{"compound": "H4Li2Mg", "space_group": "Cmmm", "method": "r2SCAN meta-GGA", "shear modulus [GPa]": 26, "elastic modulus (E) [GPa]": 59}
{"compound": "NaCaCl3", "space_group": "R-3", "method": "r2SCAN+rVV10", "shear modulus [GPa]": 11, "elastic modulus (E) [GPa]": 28}